Simulation summary

Formula, Case, Functional, Remark, ¹¹⁵In hyperfine tensor average (A_xx + A_yy + A_zz)/3 [MHz], Smallest-magnitude principal value of the ¹¹⁵In hyperfine tensor [MHz], Principal hyperfine parameter A_ii of ¹¹⁵In (second largest in magnitude) [MHz], Principal hyperfine parameter A_ii of ¹¹⁵In (largest in magnitude) [MHz]
"amorphous mixed oxide of indium, gallium and zinc in the atomic proportions 4:2:3", "In atom (neighbours O at 2.08, 2.11, 2.15, 2.17 and 2.20 Å; nearest metal Zn at 3.12 Å; 2.37 Å from the defect) at an O vacancy with one H 3.1 Å away (charge 0; as H on metal; the missing O was bonded to 1 In, 1 Ga and 2 Zn; the metals nearest to the vacant site are Zn at 1.9 Å, In at 2.2 Å, In at 2.4 Å, Ga at 2.7 Å and Ga at 3.4 Å)", HSE06 on r2SCAN geometries, not checked against measurements; a learned potential made the glass; it may ionize in a larger cell; this method's Ga and In couplings were 30 to 70% too small in two measured radicals; the isotropic part lacks core polarization; this form is never the stable one in HSE06, 171, 167, 168, 177
In-Zn-O in the amorphous phase (In:Zn at. ratio 5:1), "In atom (neighbours O at 2.10, 2.15, 2.16 and 2.23 Å; H at 1.86 Å; nearest metal Zn at 3.10 Å; 1.86 Å from the defect) at an O vacancy holding one H (charge 0; as H on metal; the missing O was bonded to 3 In; nearest metals In at 2.1 Å, In at 2.1 Å, In at 2.2 Å, In at 3.1 Å and Zn at 3.5 Å)", r2SCAN meta-GGA, not checked against measurements; a learned potential made the glass; the structure isn't a minimum in HSE06; it may ionize in a larger cell; this method's Ga and In couplings were 30 to 70% too small in two measured radicals; the isotropic part lacks core polarization; this form is never the stable one in HSE06, 236, 225, 225, 257
"amorphous mixed oxide of indium, gallium and zinc in the atomic proportions 3:1:1", "In atom (neighbours O at 2.08, 2.13, 2.13, 2.14 and 2.26 Å; nearest metal Zn at 3.15 Å; 5.05 Å from the defect) at an O vacancy holding one H (charge 0; as H on metal; the missing O was bonded to 2 In and 1 Zn; nearest metals In at 1.9 Å, Zn at 2.0 Å, In at 2.5 Å, Ga at 3.3 Å and In at 3.5 Å)", HSE06 on r2SCAN geometries, not checked against measurements; a learned potential made the glass; it may ionize in a larger cell; this method's Ga and In couplings were 30 to 70% too small in two measured radicals; the isotropic part lacks core polarization; this form is never the stable one in HSE06, 92.0, 90.0, 91.0, 94.0
In-Ga-O in the amorphous phase (In:Ga at. ratio 2:1), "In atom (neighbours O at 2.12, 2.14, 2.17, 2.23, 2.23 and 2.43 Å; nearest metal Ga at 3.13 Å; 4.7 Å from the defect) at an O vacancy (charge +1; the missing O was bonded to 2 In and 1 Ga; nearest metals Ga at 1.8 Å, In at 2.1 Å, In at 2.3 Å, In at 3.2 Å and Ga at 3.3 Å)", r2SCAN meta-GGA, not checked against measurements; a learned potential made the glass; the structure isn't a minimum in HSE06; it may ionize in a larger cell; this method's Ga and In couplings were 30 to 70% too small in two measured radicals; the isotropic part lacks core polarization; this form is never the stable one in HSE06, 165, 163, 164, 169